compound  space group  case  functional  remark  result
Si2H6 + SiH2 → Si3H8 (insertion, gas phase)  -  -  ωB97X-D3(BJ)  -  Si-H distance (reacting bond in the first reactant) 1.49 Å; Si-H Mayer bond order (reacting bond in the first reactant) 0.95; Hirshfeld charge on the Si at the reaction site in the first reactant 0.20 e
H-covered TaSi2(10-12) surface with Si termination (atomic H adlayer)  -  in-plane cell area 1.53 nm²  r2SCAN+rVV10//rev-vdW-DF2  not checked against measurements  mean formation energy per adsorbate (0.7 per nm², against H2(g)) -0.46 eV; mean formation energy per adsorbate (2.0 per nm², against H2(g)) -0.46 eV; mean formation energy per adsorbate (3.9 per nm², against H2(g)) -0.36 eV; mean formation energy per adsorbate (7.9 per nm², against H2(g)) -0.29 eV; mean formation energy per adsorbate (9.8 per nm², against H2(g)) -0.27 eV; mean formation energy per adsorbate (13.8 per nm², against H2(g)) -0.25 eV
amorphous TiO2 film surface with an areal OH density of 4.1/nm²  -  reaction [C2H5O]* + Ru(EtCp)2 → EtCp* + [C2H5O]Ru(EtCp) (Ru(EtCp)2 = bis(ethylcyclopentadienyl)ruthenium) at a full inhibitor layer of ethanol (bound by EtOH + OH* → C2H5O* + H2O; 4.1 per nm²), A = 1.46 nm², P = 10 Pa  transition-state theory on HSE06-D3(BJ)//r2SCAN+rVV10  not checked against measurements; no saddle was found; one patch of a glass that a learned potential made; the products lie above the transition state; with estimated vibrations  log10 of the reaction probability per collision (250 °C) -25.9
dissociation of adsorbed CH3CHCHCH2 into adsorbed CH2CHCHCH2 and H on Mo(110)  -  -  optB88-vdW//rev-vdW-DF2  not checked against measurements  reaction energy (each species adsorbed separately) -0.47 eV
gaseous Ti(SiH3)(OMe)3  -  name: trimethoxo(silyl)titanium  ωB97X-D3(BJ)  -  zero-point energy 4.095 eV
clean (100) facet of the cubic polymorph of TaN (distorted structure)  -  Si atom (in ClH2Si; bonded to 2 H and Cl, and to Ta of the surface) of reacted SiH2Cl2 (split into ClH2Si (on Ta) and Cl (on Ta)), adsorbed at a surface density of 0.65 × 10¹⁴ per cm²  PBEsol ΔSCF on r2SCAN+rVV10 geometries  not checked against measurements; the thin slab distorts; the surface is metastable, as it has a lower form; the slab is probably too thin, so it may be 0.4 eV off; other products may be lower  core-level Si 2p3/2 binding-energy shift (relative to Si bonded to 2 H and 2 Cl in gaseous SiH2Cl2, after adding the adsorbate-free surface's work function) -4.76 eV
5-coordinate surface site on α-AlF3(01-12)  -  ligand transfer F* + Al(CH3)3 → CH3* + AlF(CH3)2, which hands CH3 to a top Al atom (originally bonded to 5 F), surface area of 1.92 nm² per cell  rev-vdW-DF2//r2SCAN+rVV10  not checked against measurements  adsorption energy before reaction (negative if bound) -1.63 eV; reaction energy (from the separated reactants to the separated products) 0.62 eV
gallium zinc oxide (amorphous, 5 Ga per 1 Zn)  -  O vacancy (charge +1; the missing O was bonded to 1 Ga and 2 Zn; nearest metals Ga at 1.9 Å, Zn at 2.3 Å, Zn at 2.5 Å, Ga at 3.3 Å and Ga at 3.5 Å)  DFT-HSE06  not checked against measurements; a learned potential made the glass  energy relative to the mean of the two neighbouring charge states (positive if this form is never stable) 0.66 eV
fragmentation of the cyclic adsorbate CH(SiH)CHCHCHCH into Cp and SiH adspecies on the silicon-terminated (112) facet of tetragonal MoSi2  -  -  harmonic transition-state theory on RPBE//rev-vdW-DF2  the surface itself rearranges; the saddle has no imaginary mode on a rigid slab  log10 of the forward rate constant in s⁻¹ (200 °C) 12.4; log10 of the forward rate constant in s⁻¹ (300 °C) 13.0; log10 of the forward rate constant in s⁻¹ (400 °C) 13.1; log10 of the backward rate constant in s⁻¹ (300 °C, per site at unit coverages) 12.0
IrF* dissociation to Ir* and F* on Ir(111) at a preadsorbed I coverage of 2.9 nm⁻²  -  in-plane cell area 1.03 nm²  harmonic transition-state theory on RPBE//rev-vdW-DF2  -  log10 of the forward rate constant in s⁻¹ (200 °C) -1.9; log10 of the forward rate constant in s⁻¹ (300 °C) 0.6; log10 of the forward rate constant in s⁻¹ (400 °C) 2.4; log10 of the backward rate constant in s⁻¹ (300 °C, per site at unit coverages) 8.6
amorphous SiO2 surface model (OH coverage = 4.1 nm⁻²)  -  band of the bend of OH bonded to Si (the highest in wavenumber of 4 such; one mode per cell) at the reacting site before the step O-H* + SiMe3(NMe2) → O-SiMe2(NMe2)* + CH4, in-plane cell area of 1.5 nm²  r2SCAN+rVV10  not checked against measurements; one small patch, and a learned potential made the glass  infrared intensity (per cell, field normal to the surface) 29 km/mol
Cu2O(100) model of the Cu native oxide, with 5.6 bridging OH sites per nm²  -  MoCl5 adsorbed on a full inhibitor layer of butanethiol (bound by BuSH + OH* → C4H9S* + H2O; 5.6 per nm²), A = 1.43 nm², P = 10 Pa  transition-state theory on HSE06-D3(BJ)//r2SCAN+rVV10  not checked against measurements; its electronic state is in doubt; the adsorbed precursor is ionized, so this holds only at about one per cell; with estimated vibrations  log10 of the equilibrium fractional coverage by the intact molecule, ignoring reactions (400 °C) -8.4
gas-phase reaction AsH2(NiPr2) → AsH3 + iPrN=CMe2  -  -  r2SCAN-D4//PBE0-D3(BJ)  not checked against measurements  activation enthalpy at 298 K (one step) 213.7 kJ/mol
gas-phase dissociative ionization e⁻ + Al(SiMe3)Cl → AlCl + SiMe3⁺ + 2 e⁻  -  -  PBE0-D3(BJ)//ωB97X-D3(BJ)  not checked against measurements  thermochemical threshold energy at 0 K 7.45 eV
amorphous InGaZnO_x (In/Ga/Zn molar ratio 4/2/3)  -  Ga atom (bonded to 5 O; 3.78 Å from the defect) at an O vacancy holding one H (charge +1; as H on metal; the missing O was bonded to 3 In and 1 Zn; nearest metals In at 2.1 Å, In at 2.3 Å, Zn at 2.3 Å, In at 2.4 Å and Zn at 3.2 Å)  DFT-r2SCAN  such values missed their lab check; a learned potential made the glass; the sign means little, as η is near 1  quadrupole coupling C_Q of ⁷¹Ga -7.2 MHz; field-gradient asymmetry η 0.95
4H-SiC  P6_3mc, no. 186  vacancy–Al defect pair (V_C–Al_Si), 4H polytype, charge 0, spin 1/2, on the hexagonal site of C and the quasi-cubic site of Si, about Cs symmetry, nucleus: Al with 3 C at 1.96 to 1.97 Å, part of the defect, 3.11 Å from the atom with the most spin  DFT-HSE06  -  quadrupole coupling eQVzz/h of ²⁷Al 22.0 MHz; field-gradient asymmetry η 0.11; net spin on the atom (in its Voronoi cell) 0.024 electrons; net s spin on the atom (in its PAW sphere) -0.002 electrons; net p spin on the atom (in its PAW sphere) -0.003 electrons; net d spin on the atom (in its PAW sphere) 0.005 electrons